Calculated properties

1. Rh₅Cu in P4/mmm: r2SCAN meta-GGA reflection dip wavelength λ_dip 400 nm, reflectance at the dip 73 %
2. Ba₂Au₃ZnGe₄ in P4̄m2: r2SCAN meta-GGA reflection dip wavelength λ_dip 570 nm, reflectance at the dip 45 %
3. ordered Ba₀.₅Sr₀.₅IrSi in P4mm: r2SCAN+rVV10 reflection dip wavelength λ_dip 410 nm, reflectance at the dip 26 %
4. Sc3AuSi3 in C2/m: r2SCAN meta-GGA reflection dip wavelength λ_dip 740 nm, reflectance at the dip 44 %
5. Ba₄PtAu in P4/mmm: r2SCAN meta-GGA reflection dip wavelength λ_dip 480 nm, reflectance at the dip 11 %
6. PrPdPb in P6̄2m: r2SCAN meta-GGA reflection dip wavelength λ_dip 560 nm, reflectance at the dip 46 %
7. Tl in Fm-3m: r2SCAN meta-GGA reflection dip wavelength λ_dip 520 nm, reflectance at the dip 72 %
8. Y₃Pt₂CuIn₃ in P6̄2m: r2SCAN meta-GGA reflection dip wavelength λ_dip 430 nm, reflectance at the dip 46 %